First-principles data

Compound	Symmetry	Case	Functional	Remark	Result
K5CoSeO2	P4/mmm	-	PBEsol	-	shear modulus (Hill average) 12.88 GPa; Young's modulus (Hill average) 33.16 GPa; elastic constant C11 48.57 GPa; elastic constant C12 7.98 GPa; elastic constant C13 14.94 GPa; elastic constant C33 65.34 GPa
ordered ScAs$_{0.5}$Sb$_{0.5}$	Fd$\bar{3}$m	-	SevenNet-l3i5 (machine-learned potential)	-	shear modulus (Hill average) 28.57 GPa; Young's modulus (Hill average) 75.43 GPa; highest zone-centre vibration of the computed cell 217.6 cm⁻¹; energy relative to the P4/mmm order -46.79 meV/atom; Poisson's ratio (Hill average) 0.320; longitudinal speed of sound in a polycrystal 4.565 km/s
Ba$_2$LaBiO$_6$	R$\bar{3}$	-	MACE-MPA-0+D3(BJ) (machine-learned potential)	doubtful: the cell is unstable against strain in DFT	shear modulus (Hill average) 32.28 GPa; Young's modulus (Hill average) 88.09 GPa; elastic constant C11 171.6 GPa; elastic constant C12 100.1 GPa; elastic constant C13 73.48 GPa; elastic constant C33 147.7 GPa
BaIn$_2$SnO$_6$	R$\bar{3}$	at the lattice parameters of SrIn$_2$SnO$_6$	r²SCAN	-	shear modulus (Hill average) 50.62 GPa; Young's modulus (Hill average) 134.2 GPa; elastic constant C11 255.0 GPa; elastic constant C12 110.2 GPa; elastic constant C13 76.93 GPa
Hf$_3$WO$_8$	P$\bar{4}$m2	-	SevenNet-0 (machine-learned potential)	-	shear modulus (Hill average) 49.95 GPa; Young's modulus (Hill average) 135.5 GPa; elastic constant C11 323.1 GPa; elastic constant C12 210.3 GPa; elastic constant C13 61.77 GPa; elastic constant C33 205.0 GPa
TiS$_2$	P6$_3$mc	-	r2SCAN+rVV10	-	shear modulus (Hill average) 25.73 GPa; Young's modulus (Hill average) 64.19 GPa; elastic constant C11 156.7 GPa; elastic constant C12 32.12 GPa; elastic constant C13 10.29 GPa
Mo$_2$CrMn	Fm$\bar{3}$m	-	SevenNet-l3i5 (machine-learned potential)	-	shear modulus (Hill average) 68.61 GPa; Young's modulus (Hill average) 184.8 GPa; elastic constant C11 276.0 GPa; elastic constant C12 163.7 GPa; elastic constant C44 78.45 GPa; Poisson's ratio (Hill average) 0.347
Na4Li4HfTiO8	P-1	-	MACE-MPA-0 (machine-learned potential)	-	shear modulus (Hill average) 43.20 GPa; Young's modulus (Hill average) 107.0 GPa; Poisson's ratio (Hill average) 0.238; longitudinal speed of sound in a polycrystal 5.849 km/s; transverse speed of sound in a polycrystal 3.429 km/s; elastic Debye temperature 495.7 K
Nb$_4$Co$_3$PtSi$_8$	I$\bar{4}$2m	-	PET-OMat-S (machine-learned potential)	-	shear modulus (Hill average) 99.88 GPa; Young's modulus (Hill average) 249.0 GPa; elastic constant C11 330.6 GPa; elastic constant C12 80.43 GPa; elastic constant C13 98.97 GPa; elastic constant C33 259.9 GPa
LiSr$_2$AgP$_2$	P$\bar{6}$m2	at the lattice parameters of LiBa$_2$AgP$_2$	PBEsol	-	shear modulus (Hill average) 26.93 GPa; Young's modulus (Hill average) 63.38 GPa; elastic constant C11 86.27 GPa; elastic constant C12 23.88 GPa; elastic constant C13 7.14 GPa
Rb2TlGaCl6	P4/mmm	-	PET-OMat-S (machine-learned potential)	-	shear modulus (Hill average) 8.26 GPa; Young's modulus (Hill average) 21.87 GPa; elastic constant C11 38.11 GPa; elastic constant C12 13.06 GPa; elastic constant C13 11.47 GPa; elastic constant C33 38.02 GPa
Hf2PtSe6	R-3	-	r2SCAN+D3(BJ)	-	shear modulus (Hill average) 17.90 GPa; Young's modulus (Hill average) 45.49 GPa; elastic constant C11 97.27 GPa; elastic constant C12 33.70 GPa; elastic constant C13 12.65 GPa
Rb$_2$PdNiH$_6$	P$\bar{3}$m1	at the lattice parameters of K$_2$PdNiH$_6$	r²SCAN	-	shear modulus (Hill average) 16.25 GPa; Young's modulus (Hill average) 43.05 GPa; elastic constant C11 53.95 GPa; elastic constant C12 28.32 GPa; elastic constant C13 14.99 GPa
RbAgHgS$_2$	I$\bar{4}$m2	-	PET-OMAD-S (machine-learned potential)	-	shear modulus (Hill average) 11.45 GPa; Young's modulus (Hill average) 30.38 GPa; elastic constant C11 64.43 GPa; elastic constant C12 16.50 GPa; elastic constant C13 17.40 GPa; elastic constant C33 38.49 GPa
Fe$_5$S$_6$	P$\bar{3}$1c	-	PET-OMat-S (machine-learned potential)	-	shear modulus (Hill average) 27.54 GPa; Young's modulus (Hill average) 75.50 GPa; elastic constant C11 157.7 GPa; elastic constant C12 127.7 GPa; elastic constant C13 56.98 GPa; elastic constant C33 117.8 GPa
VCrMoMn	P4$_2$/mmc	-	SevenNet-l3i5 (machine-learned potential)	-	shear modulus (Hill average) 72.05 GPa; Young's modulus (Hill average) 195.5 GPa; elastic constant C11 337.8 GPa; elastic constant C12 153.4 GPa; elastic constant C13 194.5 GPa; elastic constant C33 291.5 GPa